- Ti5Si3 (P6_3/mcm, no. 193), H trapped at a vacancy of Ti, energetically preferred Ti site, 5 Ti in the coordination shell of H: PBEsol on rescaled r2SCAN geometries (remark: not checked against measurements; includes the vacancy's move to another kind of site; a site further from the vacancy may bind it more) binding energy of interstitial hydrogen to the vacancy excluding ZPE (positive for attraction) -0.48 eV, vacancy trap binding energy for the hydrogen interstitial (attraction positive, r2SCAN ZPVE included) -0.49 eV
- 4-layer GaSe in the AbbA-BaaB-AccA-CaaC stacking order, stacking sequence read from the bottom up, capital letters denote anions: LDA (remark: not checked against measurements) interlayer gap d between layers 1 and 2 from the bottom, measured between facing atomic planes 3.143 Å, interlayer gap d between layers 2 and 3 from the bottom, measured between facing atomic planes 3.094 Å, interlayer gap d between layers 3 and 4 from the bottom, measured between facing atomic planes 3.142 Å
- non-crystalline In-Ga oxide of metal composition In:Ga = 1:5, O atom (neighbours Ga at 1.83 Å (which has 4 O), Ga at 1.89 Å (4 O), In at 2.18 Å (4 O); 3.29 Å from the defect) at interstitial H (charge -1; as H on metal; nearest metals In at 1.8 Å, Ga at 2.5 Å, Ga at 2.7 Å, Ga at 2.9 Å and Ga at 3.0 Å): r2SCAN ΔSCF (remark: not checked against measurements; a learned potential made the glass; usually not the lowest form at this charge; without the cell's charged background, about 0.2 eV higher per unit of positive charge) O 1s XPS binding energy shift vs. the mean over O atoms in the defect-free film -0.21 eV
- quartz (SiO2) (P3_221, no. 154), Ge_Si–C_O complex, ground-state structure at each charge state q: HSE (remark: not checked against measurements) change in defect formation energy at -1.5% volumetric strain under hydrostatic deformation, charge state -2, Fermi level at the VBM 28 meV, change in defect formation energy at +1.5% volumetric strain under hydrostatic deformation, charge state -2, Fermi level at the VBM -27 meV, E_form(ε_biax = -2%) − E_form(ε_biax = 0), (001) plane, q = -2, EF = EV 82 meV, E_form(ε_biax = +2%) − E_form(ε_biax = 0), (001) plane, q = -2, EF = EV -99 meV, formation energy at -1% strain under [100] uniaxial stress relative to the unstrained crystal, charge state -2, energetically most favourable orientation, Fermi level at the valence band maximum -16 meV, formation energy at +1% strain under [100] uniaxial stress relative to the unstrained crystal, charge state -2, energetically most favourable orientation, Fermi level at the valence band maximum -61 meV
- Sc,H-codoped polar orthorhombic Hf0.5Zr0.5O2 (Pca2₁) with Sc on 6.25% of cation sites and H on 3.12% of anion sites, unstressed, one Hf15Zr15Sc2O62H2 special quasi-random structure, single-domain, long axis labelled 1, positive 3 along the polarization relative to the fluorite parent phase: HSE (remark: not checked against measurements) elastic stiffness C44 90 GPa, elastic stiffness C55 85 GPa, elastic stiffness C66 122 GPa
- adsorbate-free GaAs(110), reaction Te(C2H5)2(g) → TeC2H5* + C2H5* (dissociative adsorption; TeC2H5 goes to the Ga atom and C2H5 to the As atom) at two bonded surface atoms (bare Ga and bare As), slab model with a 1.35 nm² lateral cell: ωB97M-V//r2SCAN+rVV10 (remark: not checked against measurements) adsorption energy prior to reaction, negative for binding -1.40 eV, energy of the product relative to the separated reactants -1.65 eV
- Al vacancy near the interface of pseudomorphic Al0.25Ga0.75N on GaN(0001), 6.1 Å inside Al0.25Ga0.75N, measured from interface 2 with the N-polar (000-1) face of GaN, bonded to 4 N: HSE (remark: one site in one model; the defect moves or rebonds away from this site) total spin magnetisation in charge state +3 0.00 μB, shortest N-N distance across the vacancy in charge state +3 1.26 Å
- Si2Cl6 on the 2×1 Ge(100) surface, each dimer half OH- and half H-terminated, with the OH ends all on one side of the row, molecularly adsorbed at 0.78 per nm²: HSE06-D3//r2SCAN+rVV10 (remark: not checked against measurements; partly dissociated, with a bond stretched by over 18%) adsorption energy, defined as E(adsorbate/surface) − E(surface) − E(free adsorbate) -0.92 eV
- Mo2C (Pbcn, no. 60), migration of the Re interstitial, cell edges ordered a < c < b: PBEsol on r2SCAN geometries (remark: not checked against measurements) migration energy along [001] 0.72 eV, barrier to long-range 3D migration 1.01 eV, transition-state solution energy of Re, highest saddle, vs. elemental bulk Re 6.86 eV, energy of the true interstitial relative to the lowest-energy configuration, in which it occupies a host site 0.15 eV, Em for the direct interstitial mechanism, solute never residing on a host site 0.57 eV
- product complex in the Zr(SiCl3)F3 + SiCl3F silylation channel of the gas-phase ZrF4 + Si2Cl6 reaction, spin singlet: PW6B95-D3(BJ)//ωB97X-D3(BJ) (remark: not checked against measurements) H_rel (298 K, separated reactants as zero) 29.4 kJ/mol
- α-Al2O3 (R-3c, no. 167), Co_Al, charge +1, spin 1/2, about C3 symmetry, nucleus: Al with 6 O at 1.84 to 2.04 Å, 3.57 Å from the atom with the most spin, mean of 3 alike: PBEsol on HSE06 geometries (remark: the isotropic part lacks core polarization) isotropic ²⁷Al HFCC 0.58 MHz, ²⁷Al anisotropic hyperfine constant b (A∥ = a + 2b) 0.66 MHz
- CH3CH2OH* → CH3CH2O* + H* on Ir(111) at an hfac precoverage of 1.9 nm⁻², 1.61 nm² cell, hfac: hexafluoroacetylacetonate: RPBE//rev-vdW-DF2 (remark: the clean surface's cell may differ in width) transition-state energy relative to that on the clean surface, both referenced to the gas phase 0.31 eV
- the reaction HCl* → Cl* + H* on Al-terminated Al3Ti(110) precovered with 11.4 Cl per nm², 1.4 nm² cell: harmonic transition-state theory on RPBE//rev-vdW-DF2 (remark: the layer has a lower arrangement that the search missed; the surface itself rearranges; counts from the reactant's rearranged layer; the top may be too high, as its layer is in a higher form than the reactant's; may include a further rebuilding of the surface) log10(reaction probability per collision from the gas) at 300 °C, site blocking by the layer ignored -12.0
- 2H-phase WSe2 (P63/mmc) with 4.17% Ru-for-W substitution (dopant concentration 6.7×10²⁰ cm⁻³), bulk layered crystal, periodic neutral dopants, undoped r2SCAN+rVV10 lattice, site symmetry mm2, no SOC: TASK on r2SCAN+rVV10 geometries (remark: not checked against measurements; another form is close in energy, and other methods may prefer it) computed mean energy of the lowest impurity band in the gap above the valence band edge 0.56 eV, computed lower edge of the lowest in-gap impurity band relative to the VBM 0.47 eV, computed maximum energy of the lowest defect band in the gap above the valence band edge 0.61 eV, percent occupancy of the lowest impurity band in the forbidden gap 100 %, localisation on the Ru atom of the lowest in-gap impurity band 21 %, weight on atoms neighboring Ru of the lowest impurity band in the band gap 12 %
- P on Si's site with added H near the interface of HfO2/SiO2 on Si(001), 3.1 Å into the Si from interface 1, the upper (001) face of Si against SiO2: HSE (remark: one site in one model) total spin magnetisation in charge state +1 1 μB, largest atomic Hirshfeld spin population, on P, charge state +1 0.31 μB
- non-crystalline In-Ga oxide of metal composition In:Ga = 2:1, In atom (bonded to 5 O; to 6 O without the defect; 3.56 Å from the defect) at an O vacancy (charge +2; the missing O was bonded to 2 In and 1 Ga; nearest metals In at 2.0 Å, In at 2.1 Å, Ga at 2.4 Å, In at 2.9 Å and Ga at 3.4 Å): r²SCAN (remark: not checked against measurements; a learned potential made the glass; includes a lasting rearrangement of the glass; without the cell's charged background, about 0.2 eV higher per unit of positive charge; with the core hole its sign may differ) initial-state In 1s core-level shift (CLS) from the mean In binding energy in the defect-free film 0.01 eV, ΔEB(In 1s, initial state) with respect to the same site in the defect-free cell 0.10 eV
- Rh(111) + 4.0 F/nm² (adsorbed on the bare surface), removal of one surface atom as RhF3(g), periodic surface cell, 0.75 nm² in area: RPBE//r2SCAN+rVV10 (remark: not checked against measurements; an upper bound; its electronic state is in doubt; r2SCAN+rVV10's magnetism here may be an artefact) removal energy at the easiest site found, with any ligands taken from the surface 3.95 eV
- one hydrogen atom incorporated on the silicon sublattice in the outermost plane of the silicon-terminated (021) face of ZrSi2, axes c < a < b, H sits at the side of the vacancy, whose formation is included: r2SCAN+rVV10 on rescaled rev-vdW-DF2 geometries (remark: the same calculation in rev-vdW-DF2 missed its lab check on pure metals) replacement energy of Si by H, with ½ H2(g) as the H source and solid Si as the Si reservoir -0.18 eV, segregation energy relative to the equivalent site 5.6 Å below the surface (negative if this site is favored) -1.70 eV
- (100) face of bare copper, ordered monolayer of the phosphonic acid C2H7O3P (R-PO(OH)2 → RPO3H* + ½ H2, R = ethyl): BEEF-vdW on rev-vdW-DF2 geometries (remark: not checked against measurements; a small difference, which magnifies errors) differential reaction energy per molecule from 3.94 to 4.51 molecules/nm² (negative = favorable) -1.4 eV
- fluorinated bixbyite Y2O3(111) surface (3.1 bridging F/nm²), C atom (in C2H3O2; bonded to 3 H and C) of reacted acetic acid (split into C2H3O2 (on Y) and H (on O)), adsorbate coverage of 0.52 per nm²: r2SCAN on r2SCAN+rVV10 geometries (remark: other products may be lower) atoms-in-molecules (AIM) charge on C in the ground state -0.02 e, net Bader charge of the core-ionized carbon atom, core-hole charge included -1.10 e, increase in the adsorbate's Bader electron population with the core hole (an overestimate of the charge transfer) 0.10
- second transition state for Ti–O bond cleavage in Ti(OH)3-OTi(OH)3 (TiO2 cluster model) by HCl in aqueous solution, 3 further explicit waters, etchant at 1 mol/L, its parts already together, a path on which the metal first binds the new group; at this point: Ti-O breaks: ωB97M-V/SMD//B3LYP-D4 Wiberg index of the scissile Ti–O bond to the leaving group 0.06, charge of the central Ti in Knizia's intrinsic atomic orbital scheme 1.31 e, IAO partial charge of the leaving oxygen atom -0.70 e
- monoclinic Ga2O3, Ga_i–Zn_Ga complex, charge +2, on the Ga site with 4 O at 1.84 to 1.87 Å, atom: Zn with 4 O at 1.85 to 2.00 Å and 1 Ga at 2.45 Å, part of the defect: r2SCAN ΔSCF (remark: such values missed their lab check, which had only other elements) Zn 2p core-level binding energy shift relative to substitutional Zn on the Ga site in charge state -1 2.34 eV, initial-state term of ΔEB(Zn 2p) (reference: Zn on the Ga site, defect charge -1) 2.94 eV, final-state screening term in ΔEB(Zn 2p) relative to Zn_Ga(q = -1) -0.60 eV
- gaseous OCH2CF3, name: 2,2,2-trifluoroethoxyl radical: binary-encounter-Bethe (BEB) theory on G0W0 levels//ωB97X-D3(BJ) (remark: not checked against measurements) electron collisional ionisation rate coefficient in a Maxwellian plasma with kT_e = 2 eV 3.4e-17 m³/s, electron collisional ionisation rate coefficient in a Maxwellian plasma with kT_e = 3 eV 4.6e-16 m³/s, electron collisional ionisation rate coefficient in a Maxwellian plasma with kT_e = 5 eV 4.8e-15 m³/s, electron collisional ionisation rate coefficient in a Maxwellian plasma with kT_e = 10 eV 3.7e-14 m³/s
- PdSi (Pnma, no. 62), rearranged defect that replaces one Si with N: PBEsol + defect scattering theory (remark: not checked against measurements; less reliable, as a host atom has left its site; may depend on the cell's size) Δρ0,avg/c in the dilute limit 45.9 μΩ cm per at.%
- amorphous InGaZnO4 generated with a cooling rate of 270 K/ps, O atom (of a hydroxyl; neighbours Ga at 1.88 Å (which has 4 O), In at 2.24 Å (6 O), Zn at 2.25 Å (5 O); H at 1.001 Å; 1.0 Å from the defect) at interstitial H (charge +1; as a hydroxyl; nearest metals Ga at 2.3 Å, Ga at 2.7 Å, Zn at 2.7 Å, In at 2.8 Å and Zn at 3.0 Å), 1 eV broadening applied, energy calibrant: measured ZnO peak: r2SCAN with a full core hole (remark: such values missed their lab check; a learned potential made the glass) O K-edge absorption threshold (taken at a cross-section of 0.25 Mb) 533.78 eV, intensity-weighted mean energy of the O K-edge absorption (528–548 eV) 539.57 eV, energy of the 1st of 3 peaks in the oxygen K-edge X-ray absorption spectrum 535.8 eV, O K-edge NEXAFS peak energy (2nd peak out of 3) 538.5 eV, O K-edge XANES peak position (peak 3 of 3) 541.4 eV
- amorphous TiSi2O6, reaction Si-O + NH3 → Si-NH2 + H-O of one molecule with one Si-O bond, at one 1.61 Å bond picked for a low product, with the attacked Si bonded to 4 O, and the leaving O to 1 Si and 1 Ti at an angle of 159° to the bond: rev-vdW-DF2 on r2SCAN+rVV10 geometries (remark: barely checked against measurements; a learned potential made the glass; other bonds change too; probably about 0.2 eV too low, to judge by coupled cluster on molecules; the search is unsure in glasses with a metal; the highest of 3 saddles; includes a lasting rearrangement of the glass) saddle-point energy (isolated molecule + pristine glass taken as zero) 0.24 eV
- diamond cubic Si (Fd-3m), In on Si's site next to interstitial Ni, net spin 0 μB at charge +1 and 1 μB at charge 0: HISS + one-dimensional multiphonon theory with HSE06 coupling (remark: a lower electronic state was found; such values missed their lab check badly, and real capture can be far faster) σp (direct multiphonon, 300 K, q = 0) 1e-14 cm²
- 4H-SiC (P63mc), F on C's site next to vanadium (V, which isn't a vacancy) on Si's site, 4H polytype, charge 0, spin 1, on the hexagonal site of Si and the quasi-cubic site of C, about Cs symmetry: DD-PBE0 on HSE06 geometries integrated spin density summed over all C sites -0.01 electrons, integrated spin density summed over all F sites 0.05 electrons, integrated spin density summed over all Si sites 0.14 electrons, integrated spin density summed over all V sites 1.82 electrons
- one-electron reduction of aqueous [Cu(C4H2O4)(H2O)3] to [Cu(C4H2O4)(H2O)3]⁻, ligand, in any protonation state: maleate: ωB97M-V/SMD//B3LYP-D4 with 12 explicit outer waters (remark: the method's mean absolute error on like measurements is 0.19 V) standard half-cell reduction potential versus SHE 0.07 V
- monoclinic HfO2 (P21/c), Nb on Hf's site next to S on O's site, charge -1, spin 1, on the O site with 3 Hf at a mean 2.08 Å, about C1 symmetry, nucleus: Hf with 6 O at 2.04 to 2.34 Å and 1 S at 2.37 Å, 4.41 Å from the atom with the most spin: r2SCAN on HSE06 geometries spin density integrated over the atom's Voronoi cell 0.024 electrons
- TaCl4 adsorbed on an aluminum-terminated Al3Ta(110) slab precovered with 4.3 iodine atoms per nm², slab area 1.4 × 10⁻¹⁴ cm² per cell: optB88-vdW//rev-vdW-DF2 (remark: the same calculation in rev-vdW-DF2 missed its lab check on clean surfaces; the layer rearranges into a higher form than its reference, and a lower one may exist; an adsorbed state may be short-lived; the program warned about an electronic state) adsorption energy difference from the bare surface (positive if weaker) 1.81 eV
- non-crystalline In-Ga oxide of metal composition In:Ga = 1:1, O atom (bonded to 2 In and 1 Ga; 3.55 Å from the defect) at an O vacancy (charge 0; the missing O was bonded to 3 In and 1 Ga; nearest metals In at 1.7 Å, In at 2.0 Å, In at 2.4 Å, Ga at 2.4 Å and Ga at 3.4 Å): LAK on r2SCAN geometries (remark: such values missed their lab check; a learned potential made the glass) ¹⁷O quadrupole coupling constant (C_Q) 5.50 MHz